Within hybrid DFT (HSE06), SrMn11SeS11 in Cm is found to have a formation energy from the elements of -1.22 eV per atom.

Li4Sr3Si2N6 in C2/m was studied in DFT (r2SCAN), where its formation energy from the elements equals -1.00 eV per atom.

Within DFT (r2SCAN), Sr4HfTiGe2O12 in P3221 is found to have a formation energy from the elements of -3.00 eV per atom.

Ba4Y2Cu6O13 in Pmmm was studied in DFT (r2SCAN), where its formation energy from the elements equals -2.09 eV per atom.

Li3I2Br in No. 36 was studied in r²SCAN+rVV10, where its formation energy from the elements equals -1.48 eV per atom.

Within DFT (r2SCAN), CuNbS3 in No. 62 is found to have a formation energy from the elements of -0.86 eV per atom.

Within DFT (r2SCAN), Mg8NbSb3N12 in No. 3 is found to have a formation energy from the elements of -0.68 eV per atom.

Within HSE06+D3, TlIn2O3(OH)3 in No. 31 is found to have a formation energy from the elements of -1.27 eV per atom.

Sc4BiSb3 in No. 221 was studied in DFT (r2SCAN), where its formation energy from the elements equals -1.05 eV per atom.

Within DFT (r2SCAN), Ti5Ge4 in Pnma is found to have a formation energy from the elements of -0.74 eV per atom.

Within DFT (r2SCAN), RaHf2N3 in No. 164 is found to have a formation energy from the elements of -1.49 eV per atom.

Na10SnW3S16 in No. 82 was studied in DFT (r2SCAN), where its formation energy from the elements equals -1.02 eV per atom.

Within hybrid DFT (HSE06), CsScO2 in No. 194 is found to have a formation energy from the elements of -2.63 eV per atom.

Ag3ZrO6 in R-3 was studied in DFT (r2SCAN), where its formation energy from the elements equals -1.00 eV per atom.

Nd2(C2H10N2)(SO4)4 in No. 2 was studied in r²SCAN+D4, where its formation energy from the elements equals -1.49 eV per atom.

VCr2C2H in No. 164 was studied in DFT (PBEsol), where its formation energy from the elements equals -0.33 eV per atom.

CuPt3O6 in No. 65 was studied in DFT (r2SCAN), where its formation energy from the elements equals -0.65 eV per atom.

NaGe30MoTe32 in No. 160 was studied in r²SCAN+rVV10, where its formation energy from the elements equals -0.05 eV per atom.

ordered Sr0.5Ca0.5O2 in No. 141 was studied in r²SCAN+rVV10, where its formation energy from the elements equals -2.13 eV per atom.

ZrCuSb2 in No. 59 was studied in DFT (r2SCAN), where its formation energy from the elements equals -0.38 eV per atom.

Y2BiO2 in No. 139 was studied in r²SCAN+D4, where its formation energy from the elements equals -2.98 eV per atom.

α-Pt12Si5 was studied in DFT (r2SCAN), where its formation energy from the elements equals -0.61 eV per atom.

ZrTaBC in No. 63 was studied in DFT (r2SCAN), where its formation energy from the elements equals -0.88 eV per atom.

Within DFT (r2SCAN), Nb4C3 in R-3m (no spin) is found to have a formation energy from the elements of -0.65 eV per atom.